DFT results

Task: estimate the r2SCAN+rVV10//rev-vdW-DF2 result for AlF$_{3}$/Ru(0001) (remark: the same calculation in rev-vdW-DF2 missed its lab check on binding energies).
Answer: Gibbs free energy change on adsorption (harmonic) at 200 °C and 10 Pa -0.74 eV, Gibbs free energy change on adsorption (harmonic) at 300 °C and 10 Pa -0.50 eV and Gibbs free energy change on adsorption (harmonic) at 400 °C and 10 Pa -0.25 eV